{"formula": "4H-SiC", "sg": "P63mc", "case": "Al on Si's site next to interstitial O, 4H polytype, charge 0, spin 1/2, on the quasi-cubic site of Si, about Cs symmetry, nucleus: C with 4 Si at 1.86 to 1.90 Å, 2.84 Å from the atom with the most spin, mean of 2 alike", "xc": "r²SCAN on HSE06 geometries", "remark": "in a test radical the isotropic part was over 25% off the all-electron value", "isotropic ¹³C hyperfine coupling a [MHz]": 20.4, "axial ¹³C hyperfine coupling b (A∥ = a + 2b) [MHz]": 4.19}
{"formula": "C (carbon)", "sg": "Fd-3m", "case": "substitutional F (F_C), charge +2, spin 1/2, about C3v symmetry, nucleus: C with 4 C at 1.53 to 1.55 Å, 2.53 Å from the atom with the most spin, mean of 3 alike, the higher in isotropic coupling's size of 2 such", "xc": "PBEsol on HSE06 geometries", "isotropic ¹³C hyperfine coupling a [MHz]": 9.08, "axial ¹³C hyperfine coupling b (A∥ = a + 2b) [MHz]": 0.55, "net spin on the atom (in its Voronoi cell) [electrons]": 0.006}